| compound | space group | case | functional | remark | conduction band minimum below the vacuum level [eV] |
|---|---|---|---|---|---|
| ScTaO4 | Pmn21 | (010) surface, 12.6 Å film | r²SCAN | - | 2.81 |
| trigonal RbK₅P₂(11-20) | P3m1 | 8.5 Å thin film | r²SCAN | - | 1.99 |
| trigonal U₂N₃(0001) | P-3m1 | 5.7 Å thin film | HSE | doubtful | 3.40 |
| CuGa₂AsTe₂ | - | (100)-oriented film, film thickness ~10 Å, plane indexed on the ordered lattice, P replacing the outermost As atoms | GGA-PBEsol | - | 4.15 |
| tetragonal In₂GaPSb₂(100) | I-4m2 | 10.9 Å thin film | r2SCAN+SOC | - | 4.00 |
| rhombohedral Pb₂STe(11-20) | R3m | 6.4 Å thin film | r²SCAN | - | 3.47 |
| orthorhombic Sc₂S₂Te(010) | Immm | 12.6 Å thin film | r²SCAN | - | 4.19 |
| monoclinic Ga₄BNP₄(010) | Cm | 7.2 Å thin film | OFR2 | - | 3.97 |
| BaMg2As2 | I4/mmm | (100) surface, 17.2 Å film | r²SCAN | - | 3.14 |
| Ba2SeTe | Pmmn | (100) surface, 11.9 Å film | GGA-PBEsol | - | 2.57 |
| trigonal Mn₂SnF₆(11-20) | P-31m | 5.5 Å thin film | GGA-PBEsol | - | 2.99 |
| α-YSF(100) | P4/nmm | 20.5 Å thin film | SG4 | - | 4.00 |